DFT results

r2SCAN+rVV10 on r2SCAN geometries run on (2×1)-reconstructed Si(100) surface with one H per dimer atom, to which 0.8 HCl per nm² are then added, recoil ejection of H from the surface, kick along the outward normal to the H atom, which has 1 H-Si bond to the surface and lies 0.49 Å below the highest atom, 1.18 nm² cell at 0 K (remark: the same calculation in r2SCAN missed its lab check on differences between elements' cohesive energies) finished: rigid dissociation energy for loss of neutral H (no atoms relaxed) = 3.52 eV